Computed values

Within r2SCAN on r2SCAN+rVV10 geometries, a surface Ti atom (bonded to 5 N, and to Pt of the adsorbate; 0.2 Å above the adsorbate-free surface's top heavy atom) beside intact adsorbed Pt(MeCp)Me3 on clean TiN(100) (adsorbed at a surface density of 0.86 × 10¹⁴ per cm²) (remark: partly dissociated, with a bond stretched by over 18%) is found to have a Bader charge of Ti (ground state) of 1.89 e and a Bader charge of Ti (with the core hole, counting its charge) of 1.52 e.